Crystal; Symmetry; Method; Average volume per atom [Å³ per atom]
monoclinic RhAu3Sb2; P21/c, No. 14; r2SCAN+rVV10; 20
monoclinic AuWSe3; P21/m, No. 11; r2SCAN+rVV10; 23